Computed values

[r2SCAN meta-GGA] wurtzite AlN [P63mc], Zr on Al's site next to interstitial N, charge +1, C1 but nearly Cs symmetry, local vibrational mode: the only one, mainly a stretch of N-N (remark: the structure changed as it relaxed): ν_harm = 1307 cm^-1, harmonic vibrational frequency with the defect's ¹⁴N replaced by ¹⁵N = 1287 cm^-1, harmonic LVM frequency (¹⁵N instead of ¹⁴N on one atom 1.35 Å away from the defect nitrogen) = 1285 cm^-1
[rev-vdW-DF2] uncovered (0001) face of ruthenium, band of the antisymmetric Ru-C stretch of CH bonded to two C and two Ru (mixed with the antisymmetric Ru-C stretch of CH bonded to two C and Ru; one mode per cell) at the reacting site after the step RuCp2 → C10H9Ru* + H* (RuCp2 dissociates at a C-H bond of a ring), in-plane cell area of 1.0 nm² (remark: such values missed their lab check in r2SCAN+rVV10; the product may have lower forms): ν̃_harm = 438 cm^-1
[rev-vdW-DF2] α-cristobalite SiO2(101) with a single-silanol density of 4.9 nm⁻², band of the symmetric Ru-C stretch of C bonded to O and Ru (one mode per cell) at the reacting site before the step O-Ru(C5H5)(CO)2* + H2O → O-Ru(OH)(CO)2* + CpH (earlier: RuCpEt(CO)2 binds at O-H and loses Et as C2H6), in-plane cell area of 1.6 nm² (remark: such values missed their lab check in r2SCAN+rVV10; less sure, as it couples to atoms that were held): ν̃_harm = 481 cm^-1
[r2SCAN meta-GGA] α-Ge, O at an interstitial site complexed with F at an interstitial site, at the measured lattice, charge +1, Cs symmetry, local vibrational mode: the highest of 4, an asymmetric Ge-O-Ge stretch: ν_harm = 768 cm^-1, harmonic vibrational frequency (64-site supercell, single k-point) = 759 cm^-1, ¹⁸O-labelled mode wavenumber in the harmonic approximation (label replacing the ¹⁶O of the defect) = 729 cm^-1
[rev-vdW-DF2] β-Si3N4(0001) with NH2 and NH coverages of 6.0 and 6.0 nm⁻², band of the symmetric N-H stretch of NH2 bonded to Si (one mode per cell) at the reacting site after the step N-H* + HfBr4 → N-HfBr3* + HBr, in-plane cell area of 1.5 nm² (remark: such values missed their lab check in r2SCAN+rVV10; the product may have lower forms): ν̃_harm = 3394 cm^-1
[rev-vdW-DF2] otherwise H-covered Si(110), band of the bend of SiH bonded to three Si (4 modes per cell) beside the reacting site before the step SiH3Cl(g) → SiH3* + Cl* (at two bonded surface atoms (bare Si and bare Si)), 1.3 nm² cell: intensity-weighted harmonic frequency ΣI_iω_i/ΣI_i = 606 cm^-1
[rev-vdW-DF2] InGaZnO4 (amorphous, surface OH: 6.9 nm⁻²), band of the bend of OH bonded to Ga and In (the higher in wavenumber of 2 such; one mode per cell) at the reacting site before the step O-H* + O-HfCl3* → (O)2HfCl2* + HCl (earlier: HfCl4 binds at O-H and loses Cl as HCl), in-plane cell area of 1.2 nm² (remark: such values missed their lab check in r2SCAN+rVV10; one small patch, and a learned potential made the glass): ν̃_harm = 831 cm^-1
[rev-vdW-DF2] uncovered (0001) face of cobalt, band of the skeletal bend at C bonded to two C, Co and N (the 3rd highest in wavenumber of 3 such; one mode per cell) at the reacting site after the step aniline → NHPh* + H* (aniline dissociates at a bond to H), in-plane cell area of 0.8 nm² (remark: such values missed their lab check in r2SCAN+rVV10; the product may have lower forms): ν̃_harm = 453 cm^-1
[PBEsol at r²SCAN's lattice] HfO2 [Pca21], interstitial O next to interstitial O, charge +2, at a 3-fold site of O, C1 symmetry, local vibrational mode: the 2nd highest of 3, mainly a stretch of O-O (remark: its lab check passed, but had no case like this): ν_harm = 887 cm^-1
[r²SCAN+rVV10] uncovered (111) face of iridium, band of the bend of CH bonded to two C and Co (mixed with the C-C stretch of CH bonded to two C and Co; the 4th highest in wavenumber of 6 such; 2 modes per cell) at the reacting site after the step CoCp(CO)2 → Co(C5H5)(CO)* + CO*, in-plane cell area of 1.0 nm² (remark: such values missed their lab check in r2SCAN+rVV10; the product may have lower forms): intensity-weighted harmonic frequency ΣI_iω_i/ΣI_i = 1017 cm^-1, harmonic vibrational frequency upon H-to-D isotopic substitution = 778 cm^-1
[PBEsol at r²SCAN's lattice] 4H-SiC, P substitutional on Si complexed with a B substitutional on Si, 4H polytype, charge 0, Cs symmetry, local vibrational mode: the 2nd highest of 3 found about its light atoms, in a phonon gap (remark: its lab check passed, but had no case like this; the defect has a further local mode, which wasn't calculated): ν_harm = 713 cm^-1
[RPBE at r²SCAN's lattice] theta-Al2O3 [C2/m], Mg on Al's site next to N on O's site, charge +1, at a 3-fold site of O, C1 symmetry, local vibrational mode: the only one, mainly a stretch of O-N (remark: its lab check passed, but had no case like this): ν_harm = 999 cm^-1
[rev-vdW-DF2] clean GaN(10-10) slab, band of the Ga-Cl stretch of Cl bonded to Ga (one mode per cell) at the reacting site after the step MoO2Cl2 → MoO2Cl* + Cl*, in-plane cell area of 1.0 nm² (remark: the product may have lower forms): ν̃_harm = 386 cm^-1
[r²SCAN+rVV10] Si0.5Ge0.5(100), with OH on each dimer's Si and H on its Ge, on alternate sides of the row, loss peak (mostly the O-H stretch of OH bonded to Si) in the infrared difference spectrum (after less before, reacting groups only, field normal to the surface, 20 cm-1 line width) of the step O-H* + MoO2Cl2 → O-MoO2Cl* + HCl, 1.2 nm² cell (remark: one random arrangement of the alloy; the product may have lower forms): ν̃_harm = 3801 cm^-1
[r2SCAN meta-GGA] zinc-blende InP [F-43m], N on P's site next to Si on In's site, charge +1, C3v symmetry, local vibrational mode: the 3rd highest of 6 (remark: may lie within the host's longitudinal optical band): ν_harm = 357 cm^-1, harmonic vibrational frequency (64-site supercell, single k-point) = 354 cm^-1, harmonic vibrational frequency with silicon-30 substituted for the defect's silicon-28 atom = 354 cm^-1, harmonic vibrational frequency with the defect's ¹⁴N replaced by ¹⁵N = 355 cm^-1
[r2SCAN meta-GGA] beta-Ga2O3 [C2/m], Li on Ga's site next to Si on Ga's site, charge -1, at a 4-fold site of Ga and a 6-fold site of Ga, C1 symmetry, local vibrational mode: the highest of 4, mainly a stretch of O-Si (remark: its lab check passed, but had no case like this): ν_harm = 974 cm^-1, harmonic vibrational frequency with silicon-30 substituted for the defect's silicon-28 atom = 962 cm^-1, harmonic wavenumber after ¹⁶O → ¹⁸O isotopic substitution of one oxygen atom 1.61 Å from the defect's silicon = 945 cm^-1
[HSE06 at r²SCAN's lattice] C [No. 227], C self-interstitial complexed with a Mg substitutional, charge -1, C1 but nearly Cs symmetry, local vibrational mode: the 2nd highest of 2 found about its light atoms, mostly of atoms other than the defect's C: ν_harm = 1628 cm^-1
[RPBE at r²SCAN's lattice] bixbyite In2O3 [No. 206], O self-interstitial complexed with a Zr substitutional on In, charge -1, C1 symmetry, local vibrational mode: the highest of 5 (remark: its lab check passed, but had no case like this): harmonic vibrational frequency (80-site supercell, single k-point) = 739 cm^-1
[DFT (PBEsol)] 2H-MoS2, C substitutional on S complexed with a C substitutional on S, 2H polytype, at the measured lattice, charge -1, D3h symmetry, local vibrational mode: the 2nd highest of 5, shared by the defect's C and C, 2-fold degenerate: ν_harm = 686 cm^-1
[r²SCAN+rVV10] uncovered (110) face of molybdenum, band of the twist of NH2 bonded to two Mo (mixed with the rock of NH2 bonded to two Mo; wag of NH2 bonded to two Mo; the lower in wavenumber of 2 such; one mode per cell) at the reacting site after the step N2H4 → NH2* + NH2* (N2H4 dissociates at its N-N bond), in-plane cell area of 1.1 nm² (remark: such values missed their lab check in r2SCAN+rVV10; the product may have lower forms): ν̃_harm = 631 cm^-1, harmonic vibrational frequency upon H-to-D isotopic substitution = 466 cm^-1
[rev-vdW-DF2] bare m-ZrO2(-111), band of the symmetric N-C stretch of CH3 bonded to N (one mode per cell) at the reacting site after the step SiMe3(NMe2) → SiMe3* + NMe2*, in-plane cell area of 1.3 nm² (remark: such values missed their lab check in r2SCAN+rVV10; the product may have lower forms): ν̃_harm = 859 cm^-1
[r2SCAN meta-GGA] periclase (MgO), F substitutional on O complexed with a B substitutional on Mg, charge +2, Cs symmetry, local vibrational mode: the highest of 4 (remark: its lab check passed, but had no case like this): ν_harm = 1167 cm^-1, harmonic LVM frequency for ¹⁰B instead of ¹¹B at the defect B site = 1209 cm^-1, harmonic wavenumber after ¹⁶O → ¹⁸O isotopic substitution of one oxygen atom 1.40 Å from the defect's boron = 1157 cm^-1